First-principles data

At the DFT (PBEsol) level, Cu substituting for Zn in CdZnTe2 (R3m) (1 in 7) shows a substitution energy of 1.10 eV.
At the r2SCAN meta-GGA level, a neutral Hf vacancy in TiHfSb (P4/nmm) (24 atoms/cell) shows a density of states within about 0.4 eV of the Fermi energy of 0.683 states/eV per atom.
At the r2SCAN meta-GGA level, a sheet of HfSn2S3Se3 (remark: doubtful) shows an electron affinity (EA) of 5.50 eV.
At the r2SCAN meta-GGA level, a neutral Zr vacancy in Zr4AlAs (P4/mcc) (24-atom cell, from the pure elements) shows an energy of formation of 3.78 eV.
At the r2SCAN meta-GGA level, a neutral O vacancy (site 3 of 4) in ordered Mg$_{0.125}$Zn$_{0.875}$O (C2) (supercell size: 32 atoms, reference: pure elements) shows an energy of formation of 4.55 eV.
At the BEEF-vdW level, RhTa$_2$Zr$_2$(110) surface (I4/mmm) (thickness t = 4.7 Å) (remark: doubtful: it includes the strain energy of another functional's geometry) shows a surface energy per unit area of 2.04 J/m^2.
At the optB88-vdW level, Ti3W3Al2C4 (P3m1) (remark: doubtful: it includes the strain energy of another functional's geometry) shows a formation energy of -0.49 eV/atom.
At the DFT (PBEsol) level, Pt7Cu4 (P-1) shows a mean atomic volume of 13.8 Å³/atom.
According to rVV10, ordered W$_{0.4}$Mo$_{0.6}$Se$_2$ (Cm) has a formation energy of -0.54 eV/atom.
According to r2SCAN+D3(BJ), Ag$_7$Au$_4$Sb(110) surface (C2/m) (thickness t = 11.2 Å) has a surface energy per unit area of 1.33 J/m^2.
At the MACE-MPA-0 (machine-learned potential) level, HfRu6Zn (P-6m2) shows an incompressibility of 199 GPa.
At the DFT (PBEsol) level, Pd$_3$PtMg$_2$(010) surface (Cmmm) (thickness t = 18.2 Å) shows a surface energy per unit area of 1.50 J/m^2.
According to HSE06 hybrid DFT, a neutral O vacancy (site 2 of 4) in TiLi$_2$Cs$_2$O$_4$ (P$\bar{1}$) (supercell size: 36 atoms, reference: pure elements) (remark: doubtful: it includes the strain energy of another functional's geometry) has an energy of formation of 5.82 eV.
According to WC, divanadium phosphide (Pnma) has a density of states within about 0.4 eV of the Fermi energy of 0.829 states/eV per atom.
According to r2SCAN meta-GGA, Cu$_2$SiSe$_4$(101) surface (I$\bar{4}$2m) (thickness t = 18.9 Å) has a density of states within about 0.2 eV of the Fermi energy of 0.748 states/eV per atom.
At the r2SCAN meta-GGA level, Au incorporated on the Ni sublattice in NiRh$_9$Mn$_2$ (P4/mmm) (1 out of 4) (remark: doubtful) shows a substitution energy of 0.71 eV.
According to DFT (PBEsol), CoFe$_3$Ta$_2$(10$\bar{1}$0) surface (P6$_3$/mmc) (thickness t = 4.1 Å) has a density of states within about 0.2 eV of the Fermi energy of 1.524 states/eV per atom, a spin polarization around the Fermi energy of -25.16 % and a maximum site-projected spin moment of 2.073 Bohr magnetons.
At the SOGGA level, a neutral Ir vacancy in In$_4$CuIr (P4/mmm) (24 atoms/cell) shows a density of states within about 0.4 eV of the Fermi energy of 0.447 states/eV per atom.
At the DFT (PBEsol) level, a thin (101)-oriented layer of AlCr$_4$V (≈8 Å thick, Cr → Fe substitution at the outermost Cr sites) shows an average nearest-neighbor distance ⟨d$_{NN}$⟩ of 2.388 Å, a geometric thickness (center to center of the outermost atoms) of 6.921 Å and a distance from a substituted site to the nearest host atom in the film of 2.246 Å.
At the DFT (PBEsol) level, Cs6GaBAs4 (C2) shows an incompressibility of 13 GPa.
At the BEEF-vdW level, Sn$_3$Ni$_2$RhSc$_3$(10$\bar{1}$0) surface (P$\bar{6}$2m) (thickness t = 6.3 Å) shows a work function φ of 3.91 eV.
According to vdW-DF, RhV(100) surface (Cmmm) (thickness t = 8.6 Å) has a density of states within about 0.2 eV of the Fermi energy of 1.192 states/eV per atom.
At the HSE06 hybrid DFT level, MnPbAgLiCl$_6$ (R3) shows a polycrystalline shear modulus in the Voigt-Reuss-Hill approximation of 8.45 GPa, an E$_{Hill}$ of 22.88 GPa, a maximum site-projected spin moment of 4.627 Bohr magnetons, a formation energy referenced to the R$\bar{3}$ phases of Ag$_2$PbMnCl$_6$ and Li$_2$PbMnCl$_6$ of 2.790 meV atom⁻¹, a Poisson's ratio (Voigt–Reuss–Hill average) of 0.354 and a polycrystalline longitudinal sound velocity of 3.132 km/s.
According to DFT (PBEsol), ordered Sr$_{0.5}$Ca$_{0.5}$AuZn(11$\bar{2}$0) surface (P$\bar{3}$m1) (thickness t = 11.3 Å) has a surface energy per unit area of 0.88 J/m^2.
At the r2SCAN+rVV10 level, Cd incorporated on the Cu sublattice (next to 4 Au, 4 Cu and 4 Zn) in Zn$_3$Cu$_3$Au$_2$ (Pmmm) (1 out of 12) shows a substitution energy of 0.25 eV.
According to r2SCAN meta-GGA, Rh incorporated on the In sublattice in delafossite copper indium oxide (R$\bar{3}$m) (1 out of 7) has a calculated largest spacing between adjacent energy levels near the Fermi level of 0.867 eV and a calculated ε(lowest unoccupied) − ε(highest occupied) of 0.867 eV.
According to DFT (PBEsol), neutral antisite Zr on the Sn sublattice in Sn$_2$GaZr$_5$ (C2/c) (32 atoms/cell) has a density of states within about 0.4 eV of the Fermi energy of 0.954 states/eV per atom.
At the PET-OMat-S (machine-learned potential) level, Ni$_3$CuCo$_{16}$Ti$_4$ (P$\bar{4}$3m) shows a formation energy of -0.11 eV/atom.
According to SG4, Zn$_3$Mo(0001) surface (P6$_3$/mmc) (thickness t = 15.5 Å) (remark: doubtful: it includes the strain energy of another functional's geometry) has a surface energy per unit area of 1.94 J/m^2.
At the r2SCAN meta-GGA level, Ge$_5$SiC (Imm2) shows a density of states within about 0.4 eV of the Fermi energy of 0.084 states/eV per atom.
According to DFT (PBEsol), ordered Cd$_{0.4}$Zn$_{0.6}$S(100) surface (C2) (thickness t = 4.4 Å) has a surface energy per unit area of 0.76 J/m^2.
According to BEEF-vdW, As incorporated on the Te sublattice (site 2 of 2) in ordered PtSe$_{1.2}$Te$_{0.8}$ (P$\bar{3}$m1) (1 out of 12) has a density of states within about 0.4 eV of the Fermi energy of 0.363 states/eV per atom.